Calculated properties

MoP (P-6m2), isolated [10-10] nanowire with a diameter of 0.81 nm, made, periodic Mo₁₀P₁₀ cell of 20 atoms, current parallel to the wire, at 300 K / r²SCAN (remark: not checked against measurements; partly reconstructed from the ideal cut; another spin state competes) / Sharvin conductance at a Fermi-level offset of -0.2 eV: 1.80 G₀ / Sharvin conductance at a Fermi-level offset of -0.1 eV: 1.69 G₀ / Sharvin conductance at a Fermi-level offset of +0.1 eV: 0.905 G₀ / Sharvin conductance at a Fermi-level offset of +0.2 eV: 1.25 G₀
amorphous SiO₂ surface with 4.1 OH groups per nm², band of the Si-O stretch of OH bonded to Si (mixed with the motion of the slab's own bonds; the lower in wavenumber of 2 such; one mode per cell) at the reacting site after the step O-H* + SiMe3(NMe2) → O-SiMe2(NMe2)* + CH4, A_cell = 1.5 nm² / r2SCAN+rVV10 (remark: one small patch, and a learned potential made the glass; the product may have lower forms) / average length of the bonds undergoing the stretching vibration: 1.625 angstrom
pre-reaction complex of the gas-phase reaction WF₆ + Si(NH₂)₃ → WF₅ + SiF(NH₂)₃, doublet; second reactant: a molecular model of a K centre, which is a threefold Si with an unpaired electron; surface modeled: silicon nitride / ωB97X-D3(BJ) / W–F distance (bond broken in the reaction): 1.83 angstrom / Mayer bond index of the W-F bond that the reaction cleaves: 1.10 / Si–F separation for the bond created by the reaction: 3.40 angstrom / MBO of the Si–F bond that forms in the reaction: 0.00
β-Si3N4(0001) with 6.0 OH and 6.0 NH per nm², etch step (*N)2(*NH)Si(OH) + HF(g) → (*N)2SiF(OH)···*NH2 (HF adding across the Si-N back bond (to *NH), with a neighbouring group of the surface as the proton's relay), 1.50 nm² cell / HSE06-D3(BJ)//r2SCAN+rVV10 with a ωB97M-V cluster correction (remark: not checked against measurements; the surface is metastable, as it has a lower form) / E_ads of the reactant (negative if bound): -0.43 eV / reaction energy ΔE_r (product relative to isolated reactants): 0.44 eV
bond-breaking step that turns adsorbed AlF₂I into adsorbed AlFI plus fluorine adatom on Al/Ni-terminated NiAl(110) / rev-vdW-DF2 (remark: this method puts whole depositions too far uphill; a bond is so stretched that an adsorbate may be little more than its pieces) / ΔE_r (each adsorbed species calculated separately): 0.80 eV
formation of Mo(HCl)(NH)* from Mo(NH₂)Cl* on the Mo/N-terminated (001) surface of β-Mo₂N / harmonic transition-state theory on RPBE//rev-vdW-DF2 / log10 of the reverse rate coefficient in s⁻¹ at 300 °C: 11.8
tetragonal (P42/nmc) Hf0.5Zr0.5O2 with Ga on 6.25% of the cation sites, Sc on 6.25% of the cation sites and compensating vacancies on 3.12% of the O sites, stress-free, one quasi-random Hf14Zr14Ga2Sc2O62 cell / GGA-PBEsol (remark: the same calculation in r2SCAN+rVV10 missed its lab check; a more distorted form of the stress-free polar phase is lower) / energy relative to the polar orthorhombic Pca2_1 phase: -21.0 meV per formula unit
AuSn2 (Pbca), r2SCAN structure, axes a < b < c / r2SCAN + Boltzmann transport with a constant mean free path (remark: not checked against measurements) / three-axis average of the transverse orbital MR at a field-mean free path product of 100 T nm: 7.1 % / three-axis average of the transverse orbital MR at a field-mean free path product of 1000 T nm: 140 % / orbital Δρ_∥/ρ_0 averaged over three axes at Bℓ = 100 T·nm: 3.1 % / orbital Δρ_∥/ρ_0 averaged over three axes at Bℓ = 1000 T·nm: 35 %
amorphous InGaZnO₄ with a surface OH density of 6.9 nm⁻², surface Ga atom (bonded to 4 O, and to Cl of the adsorbate; 2.0 Å below the adsorbate-free surface's top heavy atom) beside reacted SiCl4 (split into Cl3Si (on O) and Cl (on Ga)), surface coverage 0.86 nm⁻² / HSE06 ΔSCF on r2SCAN+rVV10 geometries (remark: its lab check passed, but had no case like this; one small patch, and a learned potential made the glass; the surface is metastable, as it has a lower form; other products may be lower) / binding energy offset of the gallium 2p3/2 photoemission peak from the substrate's own peak: 0.26 eV
Si-I, substitutional Mg dopant, charge +1, spin 3/2, about Td symmetry, nucleus: Si with 3 Si at 2.33 Å and 1 Mg at 2.59 Å, 2.59 Å from the atom with the most spin, mean of 4 alike / r2SCAN on HSE06 geometries (remark: a mean over unlike nuclei or directions) / ∫(ρ↑ − ρ↓) dV over the atom's Voronoi cell: 0.280 electrons
H₃PO₄ + Si(OH)₃(SiH₃) → Si(OH)₃(OP(O)(OH)₂) + SiH₄ in water, un-ionized molecules at 1 M in pure water, without explicit solvation / PBE0-D3(BJ)/SMD//B3LYP-D4 (remark: checked against only a few measurements) / Gibbs free energy of reaction at 25 °C: -102.9 kJ mol⁻¹
gas-phase ligand substitution of TaI₅ with SiH₃N(CH₃)₂, giving Ta(N(CH₃)₂)I4 and releasing SiH₃I / ωB97X-D3(BJ) / r(Ta–I) of the reacting bond in the first reactant: 2.61 angstrom / Mayer's bond order for the reacting tantalum-iodine bond in the first-listed reactant: 1.26 / Hirshfeld stockholder charge of the first reactant's tantalum atom: 0.34 e / R_Si–N (reacting bond in reactant 2): 1.72 angstrom / Mayer bond index for the Si-N bond that reacts in the second reactant: 1.11 / q(Si) (Hirshfeld, second reactant): 0.34 e